Simulation summary

HSE06 gives Bi on Si's site next to Pt on Si's site in diamond cubic Si (space group Fd-3m) (charge 0, spin 1/2, about Cs symmetry, nucleus: Bi with 3 Si at 2.62 to 2.63 Å and 1 Pt at 2.65 Å, part of the defect, 2.65 Å from the atom with the most spin) (remark: the ground state is unsure; the isotropic part lacks core polarization) a Fermi contact hyperfine coupling of ²⁰⁹Bi of 3573 MHz and a b for ²⁰⁹Bi (A∥ = a + 2b) of 153 MHz.